When rutile HfO2 (P4_2/mnm, No. 136) (without spin polarization) is calculated with r2SCAN+rVV10, the formation energy is -3.81 eV per atom. Experiment gives HfO2 (phase not stated) a formation enthalpy of -273.6 kcal/mol, or -3.955 eV/atom (298.15 K, combustion calorimetry).
When the (121) surface of WCoBe (Imma) is calculated with r²SCAN, the surface energy is 3.27 J/m².
When MgMoO3 (Pnma) is calculated with r2SCAN+U, the net magnetic moment is 0.00 μB per atom.
We ran r²SCAN on Ba3Zn3N4 (P-1) and found that its formation energy is -0.41 eV per atom.
We ran r2SCAN+rVV10 on B2SeS2 (P-4m2, No. 115) and found that its volume is 17.4 Å³ per atom.
We ran r²SCAN on MnZrGeN3 (P4/nmm, No. 129) and found that its largest atomic moment is 3.31 μB, its magnetisation is 0.00 T, its size of the spin polarisation at Fermi level is 0.00 % and its lead of parallel spins over the best other order is -7 meV per magnetic atom.
When Ca2PbSnTeSe3 (Cm, No. 8) is calculated with r2SCAN+rVV10, the net magnetic moment is 0.00 μB per atom.
We ran r²SCAN on the (11-20) surface of Mn5Ge3C (P63/mcm) and found that its surface energy is 1.18 J/m².